Computed values

Compound	System	Functional	Remark	Result
H interstitial close to the Si(001)/Si3N4 interface	d = 1.5 Å from interface 1 into a-Si3N4, bonding: 1 N (q = +1), 1 Si (q = -1)	HISS	one site in one model; the same calculation in HSE06 missed its lab check	Fermi energy relative to the Si VBM at which charge states +1 and -1 are equally stable 1.14 eV
Si dangling bond back-bonded to three O atoms near the Si(111)/SiO2 interface, model 2	a-SiO2 side of interface 1, d = 1.2 Å	HISS	one site in one model; one charge is only metastable; a nearby site is lower; a lower state of another sort isn't counted; the same calculation in HSE06 missed its lab check	Fermi energy relative to the Si VBM at which charge states 0 and -1 are equally stable 1.96 eV
interstitial O near the interfaces of the HfO2/SiO2 stack on Si(110)	0.7 Å into the amorphous SiO2 from interface 3, the second interface of SiO2 with HfO2, bonded to 1 Hf + 1 O at charge 0, bonded to 3 Hf at charge -2	HSE	one site in one model; one charge is only metastable; a lower state of another sort isn't counted; this method missed its lab check	Fermi energy relative to the Si VBM at which charge states 0 and -1 are equally stable -1.13 eV; EC − Et (0/-1, Si) 2.25 eV; defect level (0/-1) above EV of a-HfO2 1.46 eV; CTL (0/-1) depth below the a-HfO2 CBM 4.09 eV; defect level (0/-1) above EV of a-SiO2 2.16 eV; CTL (0/-1) depth below the a-SiO2 CBM 5.31 eV
near-interface O vacancy with incorporated F in the Al2O3/Si(001) stack	0.2 Å into the amorphous Al2O3 from interface 1, the upper (001) face of Si against Al2O3	HSE	one site in one model; a metastable level; this method missed its lab check	Fermi energy relative to the Si VBM at which charge states +1 and 0 are equally stable 1.08 eV; Fermi energy relative to the Si VBM at which charge states 0 and -1 are equally stable 0.39 eV